Simulation summary

Task: estimate the PBEsol result for ScGaO3 (R32).
Answer: mean electron mass 0.42 electron masses

Task: estimate the PBE+D3(BJ) result for ordered In$_{0.4}$Al$_{0.6}$P$_{0.4}$As$_{0.6}$ (R3m, No. 160).
Answer: mean electron mass 0.08 electron masses

Q: What does AM05 give for a sheet of Sn$_2$TiS$_6$ (C2/m, No. 12) (1 ML)?
A: The mean electron mass is 0.77 electron masses.

Task: estimate the PBE+D3(BJ) result for AgSbS$_3$ (C2/m, No. 12) (remark: doubtful: it relaxed to a cell whose proportions differ from the given one's by over 8%).
Answer: mean electron mass 0.14 electron masses

Q: What does PBE give for ordered PbS$_{0.5}$Se$_{0.5}$ (Pmn2$_1$, No. 31) (remark: doubtful: the gap is so narrow that the bands may be inverted)?
A: The mean electron mass is 0.14 electron masses.

Task: estimate the r2SCAN result for YSc2InAlN5 (Imm2).
Answer: mean electron mass 0.35 electron masses

Q: What does LDA give for ordered Ta$_{0.5}$Nb$_{0.5}$AsO$_5$ (P4mm, No. 99)?
A: The mean electron mass is 0.75 electron masses.

Q: What does r2SCAN give for cesium magnesium bromide (R-3m, No. 166)?
A: The mean electron mass is 0.39 electron masses.